At the r2SCAN level, an In atom (neighbours O at 2.08, 2.13, 2.20, 2.46 and 2.57 Å; H at 1.75 Å; nearest metal Ga at 3.02 Å; 1.75 Å from the defect) at an O vacancy holding two H (charge +2; as one H on metal and a hydroxyl; the missing O was bonded to 2 In and 1 Zn; nearest metals In at 1.8 Å, Zn at 2.5 Å, Zn at 2.7 Å, In at 2.8 Å and Zn at 3.2 Å) in amorphous In-Ga-Zn-O (In:Ga:Zn = 2:1:2) (remark: not checked against measurements; a learned potential made the glass; the structure isn't a minimum in HSE06; includes a lasting rearrangement of the glass; without the cell's charged background, about 0.2 eV higher per unit of positive charge; with the core hole its sign may differ) shows a ΔE_B(In 1s, initial state) with respect to the pristine-film In average of 0.48 eV and a defect-induced initial-state shift in the In 1s binding energy of the same atom of 0.34 eV.
At the r2SCAN level, a defect pair of a vanadium substitutional on Si and a C-on-Si antisite in 4H-carborundum (4H polytype, charge 0, C1 symmetry, local vibrational mode: the 2nd highest of 6, in a phonon gap) (remark: its lab check passed, but had no case like this) shows a change in harmonic wavenumber when the defect's carbon-12 atom is replaced by carbon-13 of -3.1 1/cm and a ¹²C→¹³C isotope shift of the harmonic frequency for one C atom 1.68 Å from the defect's C of -7.6 1/cm.
According to r2SCAN, Ti at a Ru site of the [-111] Σ7 (321) symmetric tilt grain boundary in RuAl with the CsCl structure (solute coverage of one atom per 1.00 nm²) (remark: not checked against measurements; the host has moments that may be an artifact) has a Δ(2γ_int) per solute atom in the Rice-Wang model, solute in the as-cleaved position (negative = embrittling) of 0.13 eV, a solute-induced change in work of separation, without solute migration to a more stable surface site of 0.02 J m-2 and a ΔE_seg,surf vs substitutional site in bulk RuAl, as-cleaved solute position, negative if bound of -0.47 eV.
At the HISS level, O_i point defect near the interface of a-SiO2 on a-InGaZnO4 (interface #1, 5.7 Å into a-InGaZnO4, bonds: In ×1, O ×1, Zn ×1 for charge +2 and Ga ×2, In ×1, Zn ×1 for charge -2) (remark: one site in one model; the defect moves or rebonds away from this site; its depth differs with its charge; the same calculation in HSE06 missed its lab check) shows a spacing of the (q/q−1) and (q+1/q) charge transition levels, U_eff = ε(q/q−1) − ε(q+1/q), at q = 0 of 1.51 eV.
According to rev-vdW-DF2, an ordered monolayer of the thiol C8H18S (R-SH → RS* + ½ H2, R = octyl) on bare Pd(111) (4.36 molecules per nm², 2 per cell) (remark: this kind of calculation missed its lab check; r2SCAN+rVV10's magnetism here may be an artefact; such changes were mostly too negative) has a WF shift vs. uncoated substrate of -1.68 eV.
At the r2SCAN ΔSCF level, an O atom (bonded to 3 Al at 1.75 to 1.94 Å; 2.4 Å from the defect's centre; 3.0 Å into the amorphous Al2O3 from the electrode's outer plane) at an O vacancy (1.2 Å outside the electrode's outer plane) in a stack of metal-insulator-metal stack (amorphous Al2O3, Mo(110) electrodes, O excess of 6.2 atoms/nm²) (remark: atoms' shifts narrowly missed their lab check; one small model of the interface; the stack has a lower, rebuilt form; the shift's zero is unsure by a few tenths of an eV) shows an O 1s core-level shift relative to the mean binding energy 3 to 5.5 Å from the metal in defect-free amorphous Al2O3 of -0.66 eV.
At the r2SCAN-D4//ωB97X-D3(BJ) level, the gas-phase dissociative electron attachment e⁻ + FeCpEt(CO)2 → FeEt(CO)2 + Cp⁻ (remark: not checked against measurements) shows a thermochemical threshold at 0 K of 1.52 eV.
According to r2SCAN, an O vacancy with one H 3.4 Å away (charge 0; as H on metal; the missing O was bonded to 2 In and 2 Ga; the metals nearest to the vacant site are Ga at 1.9 Å, In at 2.0 Å, Zn at 2.2 Å, Ga at 2.9 Å and Zn at 3.7 Å) in amorphous In-Ga-Zn-O (In:Ga:Zn = 3:2:1) (remark: not checked against measurements; a learned potential made the glass; this form is never the stable one in HSE06) has an overall ESR hyperfine broadening from In, Ga and H nuclei (standard deviation σ) of 67.8 mT, an RMS field spread σ_B of the whole In, Ga and H EPR hyperfine pattern about its center of gravity (largest single-nucleus contribution excluded) of 38.7 mT and a spin delocalization (participation ratio, fraction of the ~170-atom cell) of 0.041.
According to HSE06, an O vacancy near the interface of a HfO2 and SiO2 bilayer on Si(001), HfO2 outermost (4.6 Å deep in a-HfO2, measured from interface 3, the 2nd SiO2/HfO2 interface, 3-fold Hf-coordinated site) (remark: one site in one model; this method missed its lab check) has an isotropic Hf-177 hyperfine coupling constant of the atom with the largest spin density, charge state +1 of 365.5 MHz.
At the r2SCAN+rVV10//rev-vdW-DF2 level, CH2CHCHC adsorbed on η2-CuAl(001) terminated by Al and Cu (axes b < c < a) (remark: the same calculation in rev-vdW-DF2 missed its lab check) shows a formation energy w.r.t. CH4(g) + H2(g) of 5.17 eV.
According to r2SCAN on r2SCAN+rVV10 geometries, a C atom (bonded to 3 H and C; one of 2 alike) of intact adsorbed SiMe3(NEt2) on clean (110) surface of tungsten (0.88 nm⁻² coverage) (remark: the hole is probably overscreened in this small cell; a charge-transfer final state, so the main line may lie higher) has an atoms-in-molecules (AIM) charge on C with the core vacancy present and its charge counted of -1.11 e and an adsorbate's uptake of Bader electrons in response to core ionisation (overstates the charge transfer) of 0.43.
According to transition-state theory on RPBE with PBEsol's prefactor, a lone Co ad-atom on Zr(0001) (remark: the same calculation in r2SCAN+rVV10 missed its lab check on barriers; the adatom is metastable, as it's lower once it enters or rearranges the surface; the program warned about an electronic state; functionals disagree on its spin; the slab's magnetism may be an artefact) has a jump rate per path along the easiest diffusion direction at 25 °C of 2e+07 s⁻¹, a jump rate per path along the easiest diffusion direction at 100 °C of 2.3e+08 s⁻¹, a jump rate per path along the easiest diffusion direction at 250 °C of 3.6e+09 s⁻¹ and a jump rate per path along the easiest diffusion direction at 400 °C of 1.7e+10 s⁻¹.
At the r2SCAN-D4//ωB97X-D3(BJ) level, the gas-phase dissociative ionization e⁻ + Cr(CO)5(NH3) → Cr(CO)4(NH3) + CO⁺ + 2 e⁻ (remark: not checked against measurements) shows a thermochemical threshold at 0 K of 15.55 eV.
According to HSE06 on r2SCAN+rVV10 geometries, 1L SnSiSeTe (SnS-type, top Si/Te, bottom Sn/Se) (undistorted form, cell fixed to the polar phase) (remark: not checked against measurements) has an energy referenced to the polar state of 170.77 meV per 4-atom cell.
According to r2SCAN-D4/SMD//B3LYP-D4, the aqueous oxidation of the In-Sb bond of In(OH)2(H2O)-SbH2 (a cluster model of InSb) by Br2 (3 further explicit waters, etchant at 1 mol/L, multistep oxidation) (remark: this method missed its lab check; includes the metal's uptake of water; the metal may hold too few waters) has a G(INT1) − G(separated reactants), intact bond, split oxidant, metal with no new group other than water, 25 °C of -181.1 kJ mol⁻¹, a second-intermediate Gibbs free energy relative to the reactant asymptote, with the bond whole and no new group other than water on the metal after the oxidant has split, 25 °C of -205.3 kJ mol⁻¹, a free energy of the third transition state (In-Sb bond breaking) with respect to the isolated reactants at 25 °C of -174.8 kJ mol⁻¹ and a Gibbs free energy of the product complex relative to the separated reactants at 25 °C of -281.4 kJ mol⁻¹.
At the RPBE ΔSCF on r2SCAN+rVV10 geometries level, a surface Ti atom (bonded to 5 N, and to N of the adsorbate; 0.4 Å above the adsorbate-free surface's top heavy atom) beside intact adsorbed NH on clean TiN(100) (0.86 nm⁻² coverage) (remark: its lab check passed, but had no case like this; a bond of the surface opens) shows a ΔBE(Ti 2p3/2) vs. the substrate peak of 0.28 eV.